Computed values

We ran DFT (r2SCAN) on Ca3Zn (space group Pnma) and found that its L* is 87, its redness (a*) is 1, its CIELAB b* (+ yellow, − blue) is 4 and its CIE 1976 a,b chroma is 4. We ran DFT (r2SCAN) on Mg2Ag3Au4 (space group C2/m) and found that its L* is 91, its redness (a*) is 2, its CIELAB b* (+ yellow, − blue) is 10 and its CIE 1976 a,b chroma is 10. We ran r2SCAN+rVV10 on La8CSe4S3 (space group R-3m) and found that its L* is 46, its redness (a*) is 17, its CIELAB b* (+ yellow, − blue) is -2 and its CIE 1976 a,b chroma is 17. When Mn4ZnInC2 (space group P-6m2) is calculated with DFT (r2SCAN), the L* is 77, the redness (a*) is -2, the CIELAB b* (+ yellow, − blue) is 3 and the CIE 1976 a,b chroma is 3. We ran DFT (r2SCAN) on Ta3Zn3N (space group Fd-3m) and found that its L* is 74, its redness (a*) is -1, its CIELAB b* (+ yellow, − blue) is 1 and its CIE 1976 a,b chroma is 2. When Ta2MoSi2 (space group P4/mbm) is calculated with DFT (r2SCAN), the L* is 76, the redness (a*) is 1, the CIELAB b* (+ yellow, − blue) is 2 and the CIE 1976 a,b chroma is 2. We ran DFT (r2SCAN) on Sr6Au5Bi (space group Cmmm) and found that its L* is 77, its redness (a*) is -1, its CIELAB b* (+ yellow, − blue) is 15 and its CIE 1976 a,b chroma is 15. We ran DFT (r2SCAN) on TiNbVAl (space group F-43m) and found that its L* is 79, its redness (a*) is 1, its CIELAB b* (+ yellow, − blue) is 0.00 and its CIE 1976 a,b chroma is 1. We ran DFT (r2SCAN) on NdGa6 (space group P4/nbm) and found that its L* is 83, its redness (a*) is 2, its CIELAB b* (+ yellow, − blue) is -1 and its CIE 1976 a,b chroma is 2. When Lu5Sn3 (space group P6_3/mcm) is calculated with DFT (r2SCAN), the L* is 78, the redness (a*) is -1, the CIELAB b* (+ yellow, − blue) is 3 and the CIE 1976 a,b chroma is 3. When GdPo (space group P-6m2) is calculated with r2SCAN+rVV10, the L* is 66, the redness (a*) is -3, the CIELAB b* (+ yellow, − blue) is 1 and the CIE 1976 a,b chroma is 3. We ran DFT (r2SCAN) on Au4In3Sn (space group I4/mmm) and found that its L* is 94, its redness (a*) is -1, its CIELAB b* (+ yellow, − blue) is -1 and its CIE 1976 a,b chroma is 1. When SrCaPt (space group Pnma) is calculated with DFT (r2SCAN), the L* is 81, the redness (a*) is -6, the CIELAB b* (+ yellow, − blue) is 26 and the CIE 1976 a,b chroma is 27. When MgAg4Ga4 (space group C2/m) is calculated with DFT (r2SCAN), the L* is 89, the redness (a*) is 1, the CIELAB b* (+ yellow, − blue) is 4 and the CIE 1976 a,b chroma is 4. When BaAlSi (space group Pnma) is calculated with DFT (r2SCAN), the L* is 68, the redness (a*) is 1, the CIELAB b* (+ yellow, − blue) is -3 and the CIE 1976 a,b chroma is 4. When Sr2ZnGa (space group Fm-3m) is calculated with DFT (r2SCAN), the L* is 82, the redness (a*) is 0.00, the CIELAB b* (+ yellow, − blue) is -6 and the CIE 1976 a,b chroma is 6. When Hf3Cu2In3 (space group P-62m) is calculated with DFT (r2SCAN), the L* is 78, the redness (a*) is 2, the CIELAB b* (+ yellow, − blue) is 1 and the CIE 1976 a,b chroma is 2. We ran DFT (r2SCAN) on TiTaMn2 (space group P4/mmm) and found that its L* is 79, its redness (a*) is -2, its CIELAB b* (+ yellow, − blue) is -3 and its CIE 1976 a,b chroma is 3. When Y2Zr3Zn2 (space group R3m) is calculated with DFT (r2SCAN), the L* is 81, the redness (a*) is -1, the CIELAB b* (+ yellow, − blue) is 2 and the CIE 1976 a,b chroma is 2. We ran DFT (r2SCAN) on Hf3Ni12Sn (space group P4/mmm) and found that its L* is 83, its redness (a*) is -2, its CIELAB b* (+ yellow, − blue) is 7 and its CIE 1976 a,b chroma is 7. We ran DFT (r2SCAN) on Nb3FeB7 (space group Cmcm) and found that its L* is 81, its redness (a*) is 1, its CIELAB b* (+ yellow, − blue) is 5 and its CIE 1976 a,b chroma is 5. When Ti3Rh (space group Immm) is calculated with DFT (r2SCAN), the L* is 81, the redness (a*) is 1, the CIELAB b* (+ yellow, − blue) is 7 and the CIE 1976 a,b chroma is 8. When Ba2Ca3Al3Ge4 (space group P-62m) is calculated with DFT (r2SCAN), the L* is 70, the redness (a*) is 0.00, the CIELAB b* (+ yellow, − blue) is -4 and the CIE 1976 a,b chroma is 4. When Pd2SnSe3 (space group P-3m1) is calculated with DFT (r2SCAN), the L* is 81, the redness (a*) is -2, the CIELAB b* (+ yellow, − blue) is 5 and the CIE 1976 a,b chroma is 5.